1. (0001) surface of β-Si3N4 bearing 6.0 NH2 and 6.0 NH per nm², after 2.0 NH2 per nm² were replaced by F, in-plane supercell area: 1.50 nm2: r2SCAN+rVV10 (remark: from a provisional projection) mean ICOHP of the intact back bonds to N before the modification (surface Si bonded to 1 F of the added atoms) -8.21 eV, mean ICOHP of the intact back bonds to N after the modification (surface Si bonded to 1 F of the added atoms) -8.45 eV
2. a-In–Ga–Zn–O with cation ratio In:Ga:Zn = 3:1:2, O atom (neighbours Ga at 1.95 Å (which has 5 O), In at 2.05 Å (5 O), In at 2.15 Å (6 O), In at 2.35 Å (4 O); 2.9 Å from the defect) at an O vacancy (charge 0; the missing O was bonded to 3 In and 1 Zn; nearest metals Zn at 1.6 Å, In at 1.9 Å, In at 2.5 Å, In at 2.9 Å and In at 3.1 Å): r²SCAN (remark: not checked against measurements; a learned potential made the glass; it may ionize in a larger cell; with the core hole its sign may differ) initial-state O 1s binding-energy shift (relative to its element's mean in the defect-free film) 0.20 eV, initial-state O 1s binding-energy shift (relative to the same atom without the defect) -0.59 eV
3. InGaZnO4 (space group P2/m), vacancy of In next to a vacancy of O, with its cations ordered, on the In site with 6 O neighbours at a mean 2.19 Å and the O site with 3 In + 1 Zn neighbours at a mean 2.12 Å, net spin 1 μB at charge 0 and 0 μB at charge -1: HISS mass-weighted displacement ΔQ between the charge states (0/-1) 3.13 amu^½ Å, largest displacement of an atom between the charge states (0/-1) 0.20 Å
4. a-SiO2 with a surface OH coverage of 4.1 per nm², reaction O-[C3H9Si]* + Ru(acac)3 → O-Ru(acac)2* + [C3H9Si]acac (Ru(acac)3 = tris(acetylacetonato)ruthenium) at a full inhibitor layer of (dimethylamino)trimethylsilane (bound by SiMe3(NMe2) + H* → SiC3H9* + C2H7N; 2.8 per nm²), less one molecule per cell,, 1.45 nm² surface unit cell, gas-phase pressure of 10 Pa: transition-state theory on optB88-vdW//r2SCAN+rVV10 (remark: not checked against measurements; a higher saddle may lie on the way; crowded by its periodic images; one patch of a glass that a learned potential made; the slab has a lower form; with estimated vibrations) log10 of the rate constant of the reaction from the adsorbed state in s⁻¹ (250 °C) -22.2
5. O at an interstitial site in amorphous In-Ga-Zn oxide (In:Ga:Zn = 3:2:1 at. ratio), site average: r²SCAN (remark: a learned potential made the glass; not checked against measurements, and a related check on crystals missed) transition level above valence band (0/-2) 0.67 eV
6. initially bare Si(100), with buckled dimers (p(2×2)), after adsorbing 5.1 Cl per nm², removal of one surface atom as SiCl4(g), 1.18 nm² cell: rev-vdW-DF2//r2SCAN+rVV10 (remark: not checked against measurements; an upper bound) removal energy (at the easiest site found, with any ligands taken from the surface) 5.34 eV
7. atomic C adlayer on the Si-terminated ZrSi2(021) surface (c < a < b), periodic surface cell of 0.92 square nanometres: rev-vdW-DF2 (remark: the surface itself rearranges; lies above a mixture of thinner and denser layers in rev-vdW-DF2) work function (6.6 per nm²) 4.82 eV, mean Bader charge per adsorbate (6.6 per nm²) -2.17 e
8. Rh(acac) + HI → RhH(acac)I (oxidative addition, gas phase), acac: acetylacetonate: r2SCAN-D4//ωB97X-D3(BJ) (remark: the same calculation in ωB97M-V missed its lab check on transition metals' reaction enthalpies; a ground state's spin is unsure) reaction enthalpy at 298 K -239.2 kJ/mol
9. gas-phase dissociation CF3CH2OCF2CHF2⁻ (in loosely held pieces) → CHF2CF2O + CF3CH2⁻, parent molecule: 1,1,2,2-tetrafluoroethyl 2,2,2-trifluoroethyl ether: ωB97M-V//ωB97X-D3(BJ) (remark: not checked against measurements) dissociation energy at 0 K 3.24 eV
10. bare Ru(0001) surface, reaction [C2H3O2]* + HfCpCl3 → Cl* + [C2H3O2]Hf(C5H5)Cl2* (HfCpCl3 = trichloro(cyclopentadienyl)hafnium) at a full inhibitor layer of acetic acid (bound by AcOH → C2H3O2* + ½ H2; 7.6 per nm²), 1.57 nm² periodic slab model: r2SCAN+rVV10 (remark: not checked against measurements; a product has no bond to the surface, and might desorb) reaction energy (from the separated reactants to the adsorbed products) -0.81 eV
11. fluorine-terminated m-HfO2(001) with a bridging F density of 7.6 nm⁻², surface Hf atom (bonded to 4 O and 2 F, and to F of the adsorbate; 0.9 Å below the adsorbate-free surface's top heavy atom) beside reacted HF (split into F (on Hf) and H (on O)), θ = 0.95 nm⁻²: r2SCAN ΔSCF on r2SCAN+rVV10 geometries (remark: its lab check passed, but had no case like this; one of several forms of this termination; the surface is metastable, as it has a lower form; its calibration, in a metal, may not carry over; other products may be lower; less sure for a transition metal in a compound) core-level Hf 4f7/2 binding energy (from the vacuum level of the adsorbate-free surface, calibrated to one measured line) 23.06 eV
12. Ir(111) surface carrying 5.2 adsorbed hydrogen atoms per nm², with no termination before adsorption, reaction 1/2 H2(g) → H(surface), in-plane supercell area: 0.76 nm2: RPBE//r2SCAN+rVV10 (remark: r2SCAN+rVV10 missed its lab check) mean reaction energy (from zero up to this coverage) -0.35 eV, mean reaction energy (from 3.9 per nm² up to this coverage) -0.24 eV
13. a-In–Ga–Zn–O with cation ratio In:Ga:Zn = 1:1:2, In atom (bonded to 6 O; 3.41 Å from the defect) at interstitial H (charge -1; as a hydroxyl; nearest metals Zn at 2.3 Å, In at 2.5 Å, In at 2.8 Å, Zn at 2.8 Å and Ga at 3.1 Å): HSE06 on r2SCAN geometries (remark: such values missed their lab check, which had only other elements; a learned potential made the glass; it may ionize in a larger cell; metals trap two of the electrons, and in HSE06 such forms are almost never as stable as charge +1; includes a lasting rearrangement of the glass) quadrupole coupling C_Q of ¹¹⁵In 153 MHz
14. Ge–H bond oxidation in Ge(GeH3)(OH)2-H (Ge cluster model) by aqueous HO2⁻, reactants plus 3 explicit H2O, etchant conc. 1 M, multistep oxidative route: ωB97M-V/SMD//B3LYP-D4 (remark: this method missed its lab check; probably too high, as this functional overestimates saddles with a long O-O bond) Gibbs energy of the second transition state relative to the separated reactants (H-O forms, Ge-H breaks and O-O breaks, 25 °C) 106.5 kJ/mol
15. gas-phase dissociation GeCl2(OMe) → GeCl2 + OCH3: PBE0-D3(BJ)//ωB97X-D3(BJ) (remark: not checked against measurements) bond dissociation energy at 0 K 1.62 eV
16. bare TiSi2 (001) substrate (C54 phase), Si atom (bonded to 3 C and Cl) of intact adsorbed SiMe3Cl, θ = 0.64 nm⁻²: r2SCAN ΔSCF on r2SCAN+rVV10 geometries (remark: its lab check passed, but had no case like this; the thin slab distorts; the surface is metastable, as it has a lower form; at best metastable, as a reacted form is lower) core-level Si 2p3/2 binding energy (from the Fermi level, calibrated to one measured line) 102.16 eV, core-level Si 2p3/2 binding-energy shift (relative to the substrate's own line) 3.19 eV, initial-state part of the Si 2p3/2 shift (relative to the substrate's own line) 1.74 eV, final-state (screening) part of the Si 2p3/2 shift (relative to the substrate's own line) 1.45 eV